Calculated properties

PBEsol ΔSCF on r2SCAN+rVV10 geometries predicts that a B atom (bonded to 3 F, and to O of the surface) of intact adsorbed BF3 on aminated m-HfO₂(001) surface with bridging NH₂ and bridging OH coverages of 3.8 and 3.8 nm⁻², respectively (at a coverage of 0.95/nm²) (remark: its lab check passed, but had no case like this; the surface is metastable, as it has a lower form) has a B 1s binding energy (referenced to the vacuum level of the adsorbate-free surface, calibrated to one measured line) of 198.41 eV.